Calculated properties

At the HSE06+SOC level, the niobium nickel telluride NbNiTe₅ (space group Cmcm) shows a σ_a/τ (undoped, 300 K) of 330 ×10¹⁸ per Ω m s, a σ_a/τ (undoped, 600 K) of 320 ×10¹⁸ per Ω m s, a σ_a/τ (undoped, 900 K) of 320 ×10¹⁸ per Ω m s, an intrinsic σ/τ along b at 300 K of 27 ×10¹⁸ per Ω m s, an intrinsic σ/τ along b at 600 K of 28 ×10¹⁸ per Ω m s and an intrinsic σ/τ along b at 900 K of 29 ×10¹⁸ per Ω m s.

According to r2SCAN+rVV10 and HSE06, C₂H₇GdO₈S (space group P-1) has a high-frequency relative permittivity of 2.64, an ionic dielectric constant of 3.58, a refractive index (RI) of 1.62, a birefringence δ of 0.070, a normal-incidence reflectance below the band gap of 0.057 and an α_e of 14.5 Å³ per formula unit.

According to r2SCAN+rVV10, Ag₂OF₃ (space group P-1) (remark: without LO-TO splitting) has a highest Γ-point phonon frequency of 1398 cm⁻¹.

According to r2SCAN+rVV10, BaP (space group P-62m) has a V/N of 33.0 Å^3/atom.

According to DFT (r2SCAN), LiCoAs (space group P4/nmm) has an rms displacement of Li along c at 298 K of 0.118 Å, a √⟨u_⊥c²⟩ of Li at 298 K of 0.132 Å, an rms displacement of Co along c at 298 K of 0.090 Å, a √⟨u_⊥c²⟩ of Co at 298 K of 0.076 Å, an rms displacement of As along c at 298 K of 0.089 Å and a √⟨u_⊥c²⟩ of As at 298 K of 0.078 Å.

According to r2SCAN+rVV10, YAgTeS (space group R-3m) has a c_v at 298 K of 0.267 J g⁻¹ K⁻¹.

According to r2SCAN+SOC, Ba5P2O2 (space group Ima2) has a Seebeck tensor component S_aa at 900 K without doping of -590 μV/K, an intrinsic Seebeck coefficient along the b axis at 900 K of -688 μV/K and an undoped c-axis Seebeck coefficient at 900 K of -482 μV/K.

At the HSE06+SOC level, valence-band holes in MgSeO₄ (magnesium selenate) (space group Cmcm) shows a maximum power factor per unit relaxation time (PF/τ) at 300 K of 18 ×10¹⁰ W/(m K² s), a maximum power factor per unit relaxation time (PF/τ) at 600 K of 38 ×10¹⁰ W/(m K² s) and a maximum power factor per unit relaxation time (PF/τ) at 900 K of 48 ×10¹⁰ W/(m K² s).

According to r2SCAN+SOC, electrons in BiCdSe2I (space group C2/m) (remark: The undoped crystal's own electrons and holes change the coefficient by 10 μV/K or more up to 10¹⁸ per cm³ at 900 K, and the second set's often at heavier doping and lower temperature too. Those values hang on the gap, and on giving electrons and holes the same relaxation time. r2SCAN usually makes a gap too narrow. HSE06 gives these bands a gap of 1.58 eV) has a maximum power factor per unit relaxation time (PF/τ) at 300 K of 11 ×10¹⁰ W/(m K² s), a maximum power factor per unit relaxation time (PF/τ) at 600 K of 18 ×10¹⁰ W/(m K² s) and a maximum power factor per unit relaxation time (PF/τ) at 900 K of 20 ×10¹⁰ W/(m K² s).

At the r2SCAN+rVV10 level, MgGaAlTe2Se2 (space group P1) (at 600 K) shows a lattice thermal conductivity (k_L) of 2.8 W/mK, a k_L (no isotope scattering) of 2.8 W/mK, a lattice thermal conductivity at a crystallite size of 100 nm of 1.9 W/mK, a lattice heat diffusivity of 2.0 mm²/s, an isochoric volumetric heat capacity of 1.42 MJ/(m³ K) and a mode-heat-capacity-weighted average anharmonic linewidth as a percentage of frequency of 2.2.

At the r2SCAN+SOC level, electrons in the conduction band of Sm₄O₄Se₃ (space group Amm2) shows a maximum power factor per unit relaxation time (PF/τ) at 300 K of 18 ×10¹⁰ W/(m K² s), a maximum power factor per unit relaxation time (PF/τ) at 600 K of 47 ×10¹⁰ W/(m K² s) and a maximum power factor per unit relaxation time (PF/τ) at 900 K of 77 ×10¹⁰ W/(m K² s).

According to r2SCAN+SOC, electrons in the conduction band of double perovskite Ba₂LuNbO₆ has an absolute Seebeck coefficient S(T = 600 K) at doping level N = 1e+18 cm⁻³ of -736 μV/K, an absolute Seebeck coefficient S(T = 600 K) at doping level N = 1e+19 cm⁻³ of -538 μV/K, an absolute Seebeck coefficient S(T = 600 K) at doping level N = 1e+20 cm⁻³ of -340 μV/K and an absolute Seebeck coefficient S(T = 600 K) at doping level N = 1e+21 cm⁻³ of -148 μV/K.

At the r2SCAN+SOC level, holes in LaMg2TaN4 (space group Pmn21) shows a maximum power factor per unit relaxation time (PF/τ) at 300 K of 12 ×10¹⁰ W/(m K² s), a maximum power factor per unit relaxation time (PF/τ) at 600 K of 27 ×10¹⁰ W/(m K² s) and a maximum power factor per unit relaxation time (PF/τ) at 900 K of 36 ×10¹⁰ W/(m K² s).

At the r2SCAN+SOC level, the mercury zinc sulfide HgZn₂S₃ (space group Fdd2) shows a σ_a/τ (undoped, 900 K) of 0.00094 ×10¹⁸ per Ω m s, an intrinsic σ/τ along b at 900 K of 0.00082 ×10¹⁸ per Ω m s and a ratio of c-axis electrical conductivity to relaxation time at 900 K without doping of 0.00086 ×10¹⁸ per Ω m s.

According to DFT (r2SCAN), YBO₂Se (space group Cmc2₁) has a phonon free energy at 50 K of 85 meV per atom, a phonon free energy at 100 K of 82 meV per atom, a phonon free energy at 200 K of 69 meV per atom, a phonon free energy at 298 K of 49 meV per atom, a phonon free energy at 600 K of -45 meV per atom and a phonon free energy at 1000 K of -222 meV per atom.

At the HSE06+SOC level, valence-band holes in NaAuF₄ (sodium tetrafluoroaurate) (space group I4/mcm) shows an absolute Seebeck coefficient S(T = 300 K) at doping level N = 1e+18 cm⁻³ of 755 μV/K, an absolute Seebeck coefficient S(T = 300 K) at doping level N = 1e+19 cm⁻³ of 557 μV/K, an absolute Seebeck coefficient S(T = 300 K) at doping level N = 1e+20 cm⁻³ of 362 μV/K and an absolute Seebeck coefficient S(T = 300 K) at doping level N = 1e+21 cm⁻³ of 186 μV/K.

According to DFT (r2SCAN), the magnesium mercury sulfide MgHg₂S₃ (space group Imm2) (remark: signs depend on the cell's orientation) has a d31 (SHG) of -35.4 pm/V, a d32 (SHG) of 35.0 pm/V and a d33 (SHG) of 2.32 pm/V.

At the DFT (r2SCAN) level, ScGeTaO₆ (space group P4₂nm) shows an electron Fröhlich parameter α_e of 2.70, an electron polaron binding energy of 239 meV, an electron polaron effective mass of 2.3 m_0, a Fröhlich α (holes) of 3.09, a binding energy of the hole polaron of 276 meV and a hole-polaron mass m_pol of 3.7 m_0.

At the DFT (r2SCAN) level, V2C (space group Pbcn) (at 300 K) shows a frequency ω at which the normalized cumulative κ_L of 100 nm grains reaches 50% of 171 cm⁻¹ and a frequency ω at which the normalized cumulative κ_L of 100 nm grains reaches 90% of 274 cm⁻¹.

At the DFT (r2SCAN) level, wurtz-stannite AgCd₂GaS₄ (temp. 300 K) shows a κ_L along a in a single 100 nm grain of 1.2 W/mK, an intragranular κ_lat along the b axis (grain size 100 nm) of 1.0 W/mK and a lattice thermal conductivity κ_L of an individual 100 nm crystallite along the c axis of 1.1 W/mK.

At the r2SCAN+U level, the chromium zirconium tin oxide CrZrSnO₆ (space group P4₂nm) (temp. 300 K) shows a median mean free path of heat carriers of 27 nm, a median group velocity of heat-carrying phonons of 3.6 km s⁻¹ and a thermal-conductivity-weighted median phonon lifetime of 6.2 ps.

According to HSE06+SOC, Ga₄SnSb₂Se (space group I-42m) has a σ_a/τ (undoped, 300 K) of 7.7e-06 ×10¹⁸ per Ω m s, a σ_a/τ (undoped, 600 K) of 0.0089 ×10¹⁸ per Ω m s, a σ_a/τ (undoped, 900 K) of 0.13 ×10¹⁸ per Ω m s, a ratio of c-axis electrical conductivity to relaxation time at 300 K without doping of 8.9e-06 ×10¹⁸ per Ω m s, a ratio of c-axis electrical conductivity to relaxation time at 600 K without doping of 0.0098 ×10¹⁸ per Ω m s and a ratio of c-axis electrical conductivity to relaxation time at 900 K without doping of 0.14 ×10¹⁸ per Ω m s.

According to r2SCAN+rVV10, BiSbS3 (space group Pnma) has a nearest-neighbour bond length d(Sb–S) of 2.50 Å and a nearest-neighbour bond length d(Bi–S) of 2.67 Å.

At the DFT (r2SCAN) level, InGe₂TaO₈ (space group I-4m2) shows an average static dielectric constant of 14.3, a mean polar phonon frequency of 69 meV and a ⟨ħω_ph⟩ of 50 meV.

At the DFT (r2SCAN) level, the indium aluminum phosphide In₃AlP₄ (space group P-43m) (remark: signs depend on the cell's orientation) shows a Pockels tensor component r41 (electronic part) of -2.31 pm/V.

According to r2SCAN+U, BiMn(BO₃)₂ (space group P-1) (temp. 600 K) has a lattice thermal conductivity (k_L) of 2.4 W/mK, a k_L (no isotope scattering) of 2.4 W/mK, a lattice thermal conductivity at a crystallite size of 100 nm of 2.2 W/mK, a lattice heat diffusivity of 0.73 mm²/s, an isochoric volumetric heat capacity of 3.26 MJ/(m³ K) and a mode-heat-capacity-weighted average anharmonic linewidth as a percentage of frequency of 5.9.

According to DFT (r2SCAN), the barium terbium niobium oxide Ba₂TbNbO₆ (space group I4/m) has a static ε_r of 43.6. Experimentally, Ba(Tb0.5Nb0.5)O3 (alloy, perovskite) has a static permittivity of 39 (ceramic, at microwave frequencies).

At the DFT (r2SCAN) level, Ca5P8 (space group C2/m) shows a phonon free energy at 50 K of 44 meV per atom, a phonon free energy at 100 K of 42 meV per atom, a phonon free energy at 200 K of 29 meV per atom, a phonon free energy at 298 K of 6 meV per atom, a phonon free energy at 600 K of -104 meV per atom and a phonon free energy at 1000 K of -307 meV per atom.

According to r2SCAN+rVV10, MoO3-II (space group P21/m) (at 300 K) has a lattice thermal conductivity (k_L) of 9.0 W/mK, a k_L (no isotope scattering) of 9.1 W/mK, a lattice thermal conductivity at a crystallite size of 100 nm of 6.6 W/mK, a lattice heat diffusivity of 3.7 mm²/s, an isochoric volumetric heat capacity of 2.42 MJ/(m³ K) and a mode-heat-capacity-weighted average anharmonic linewidth as a percentage of frequency of 2.0.

According to HSE06+SOC, valence-band holes in Ba₂CaB₆O₁₂ (space group R-3c) has a maximum power factor per unit relaxation time (PF/τ) at 300 K of 16 ×10¹⁰ W/(m K² s), a maximum power factor per unit relaxation time (PF/τ) at 600 K of 18 ×10¹⁰ W/(m K² s) and a maximum power factor per unit relaxation time (PF/τ) at 900 K of 17 ×10¹⁰ W/(m K² s).

At the hybrid DFT (HSE06) level, the oxygen 1s core state in Zn₂VO(PO₄)₂ (space group I4cm) shows a core-electron binding energy (CEBE) measured from the VB top of 528.76 eV.

At the r2SCAN+SOC level, electrons in AgBi3O2(PO4)2 (space group P1) shows an absolute Seebeck coefficient S(T = 300 K) at doping level N = 1e+18 cm⁻³ of -606 μV/K, an absolute Seebeck coefficient S(T = 300 K) at doping level N = 1e+19 cm⁻³ of -408 μV/K, an absolute Seebeck coefficient S(T = 300 K) at doping level N = 1e+20 cm⁻³ of -218 μV/K and an absolute Seebeck coefficient S(T = 300 K) at doping level N = 1e+21 cm⁻³ of -67 μV/K.